We ran GFN1-xTB (tight binding) on 2H-NbSe<sub>2</sub> (P6<sub>3</sub>/mmc, no. 194) and found that its density of states within about 0.2 eV of the Fermi level is 1.508 states/eV per atom.

We ran DFT-HSE06 on Ga<sub>5</sub>ZnSc (P4/mmm, no. 123) (in the YZnGa<sub>5</sub> lattice) and found that its density of states within about 0.2 eV of the Fermi level is 0.305 states/eV per atom.

When Ag<sub>2</sub>CaSr (Amm2, no. 38) is calculated with vdW-DF-cx, the density of states within about 0.2 eV of the Fermi level is 0.596 states/eV per atom and the mean Fermi velocity is 5.324 10⁵ m/s.

When Cr<sub>2</sub>LaSi<sub>2</sub>C (P4/mmm, no. 123) (-0.5% uniaxial deformation along [001]) is calculated with DFT-HSE06, the density of states within about 0.2 eV of the Fermi level is 0.299 states/eV per atom, the energy relative to the unstrained cell is 0.359 meV/atom and the uniaxial stress, positive in tension is -1.543 GPa.

We ran N12 on GaHf<sub>2</sub> (I4/mmm, no. 139) and found that its density of states within about 0.2 eV of the Fermi level is 0.443 states/eV per atom and its mean Fermi velocity is 5.249 10⁵ m/s.

When Zr<sub>2</sub>Si (I4/mcm, no. 140) ((001) plane strained biaxially by -0.8%) is calculated with DFT-r2SCAN, the density of states within about 0.2 eV of the Fermi level is 0.459 states/eV per atom, the energy relative to the unstrained cell is 2.165 meV/atom and the mean in-plane stress, positive in tension is -2.204 GPa.

We ran r2SCAN+SOC on SnAg<sub>5</sub> (C2, no. 5) and found that its density of states within about 0.2 eV of the Fermi level is 0.277 states/eV per atom.

We ran DFT-PBEsol on SrCaZn2Si2 (P-3m1) and found that its density of states within about 0.2 eV of the Fermi level is 0.245 states/eV per atom, its shear modulus (Hill average) is 43.95 GPa, its Young's modulus (Hill average) is 104.9 GPa, its elastic constant C11 is 150.1 GPa, its elastic constant C12 is 26.54 GPa and its elastic constant C13 is 33.16 GPa.